compound & symmetry & system & functional & remark & result \\
\hline
yttrium vanadium rhenium nitride Y2VReN6 & No. 146 & - & HSE & - & calculated minimum vertical gap between the valence and conduction bands 2.11 eV \\
rubidium scandium indium chloride Rb2ScInCl6 & No. 225 & - & DD-r²SCANH with spin-orbit coupling & - & calculated band gap 4.5 eV \\
Rh2PtAl2 intermetallic & No. 123 & - & r²SCAN & the magnetic order is undecided & maximum local magnetic moment 0.78 μ_B; saturation magnetisation μ_0M_s 0.08 T; absolute DOS spin polarization at EF 45 %; energy advantage of parallel spin alignment over the best alternative arrangement -1 meV per magnetic atom \\
K2NiO3 & Cmcm & - & r²SCAN & - & atomic volume 18 Å³ per atom \\
Cs2Pt3As4 & Fmmm & - & r²SCAN & - & volumetric mass density 6.66 g/cc; formation energy with respect to competing phases 186 meV atom⁻¹; energy of cohesion 3.77 eV/atom; N(EF) 0.47 per eV per atom \\
sodium chromium chloride Na2CrCl4 & No. 15 & - & r²SCAN+U & - & magnetic moment 0.0 μB per atom \\
Lu2Cd2O5 & Cmcm & - & HSE & - & atomic volume 13 Å³ per atom \\
Li3Al2CrO6 & C2/m & - & r²SCAN & - & formation energy from the elements -2.8 eV/atom \\
Cs2TlSb3 & R3m & - & GGA-PBEsol & - & atomic volume 38 Å³ per atom \\
VRhGe & Pnma & no spin & r²SCAN & - & atomic volume 14 Å³ per atom \\
cesium arsenide Cs3As & No. 221 & - & r²SCAN+rVV10 & - & volumetric mass density 4.66 g/cc; formation energy with respect to competing phases 176 meV atom⁻¹; energy of cohesion 1.64 eV/atom; N(EF) 0.86 per eV per atom \\
NbV2 intermetallic & No. 227 & - & PBEsol, fully quasi-harmonic & - & fully quasi-harmonic average linear thermal expansivity at 300 K using the PBEsol functional 6.6 10⁻⁶/K \\
strontium iron ruthenium oxide Sr4Fe2Ru2O11 & No. 139 & - & r²SCAN+U & - & magnetic moment 0.0 μB per atom \\
As2Te9Cl4 & No. 5 & - & r²SCAN+D4 & - & volumetric mass density 4.60 g/cc; formation energy with respect to competing phases 42 meV atom⁻¹ \\
WVCN & No. 25 & - & r²SCAN & - & atomic volume 10 Å³ per atom \\
scandium bromide ScBr3 & No. 148 & - & GGA-PBE & - & atomic volume 36 Å³ per atom \\
Co2ClF5 & No. 5 & - & r²SCAN & - & atomic volume 14 Å³ per atom \\
CuBa2O2F2 & No. 139 & - & r²SCAN & - & volumetric mass density 6.06 g/cc; formation energy with respect to competing phases 7 meV atom⁻¹; energy of cohesion 5.05 eV/atom \\
CaB3C & No. 127 & - & r²SCAN & - & atomic volume 9 Å³ per atom \\
barium copper telluride BaCu2Te2 & No. 62 & - & DD-r²SCANH with spin-orbit coupling & - & lowest direct band-to-band transition energy minus band gap in DD-r2SCANH 0.00 eV \\
ZnCs2SiS4 & No. 5 & - & r²SCAN+rVV10 & - & volumetric mass density 3.43 g/cc; formation energy with respect to competing phases -3 meV atom⁻¹; energy of cohesion 3.81 eV/atom \\
EuSb2O4Cl & No. 123 & - & r²SCAN & - & maximum local magnetic moment 5.99 μ_B; saturation magnetisation μ_0M_s 0.00 T; energy advantage of parallel spin alignment over the best alternative arrangement -3 meV per magnetic atom \\
TaON & No. 31 & - & r²SCAN & - & volumetric mass density 9.88 g/cc; formation energy with respect to competing phases 127 meV atom⁻¹ \\
potassium thallium gadolinium oxide K5Tl3Gd2O10 & No. 166 & - & r²SCAN & - & magnetic moment 0.0 μB per atom \\